Calculated properties

When Ba₂CoPtN in No. 123 is calculated with WC (remark: not the ground state; doubtful: it includes the strain energy of another functional's geometry), the formation energy per atom is -0.5 eV atom⁻¹. When CrBiTe₂ in No. 166 (external pressure of 4.5 GPa) is calculated with DFT-PBEsol (remark: doubtful: a reported test of magnetic order or of stability may not show what is said of it), the net magnetization is 0.0 Bohr magnetons per atom. When C8H18N2S4 in C2/m is calculated with rVV10, the formation energy per atom is -0.2 eV atom⁻¹. When Ca3AlO4F in I4/mcm is calculated with SevenNet-l3i5 (machine-learned potential), the compression modulus is 102 GPa. When Fe3GaZn2 in P4/mmm is calculated with MACE-MPA-0 (machine-learned potential), the volume per atom is 13 Å³ per atom. We ran MS-B86bl on Ga5AlN2As4 in Cm (+3% uniaxial strain along [001], other dimensions held) and found that its density of electronic states g(E) within roughly 0.4 eV on either side of the Fermi level is 0.035 states/eV per atom. When GeCu3O4 in Pc is calculated with PBEsol+DMFT, the maximum dynamically screened moment of a d shell in the paramagnetic state is 0.011 μB, the max. instantaneous d moment is 0.269 μB and the ratio of the quasiparticle effective mass to the band mass is 1.000. When CF-type monocalcium aluminate (external pressure of 4 GPa) is calculated with LC-ωPBE, the calculated electronic band gap is 12.7 eV.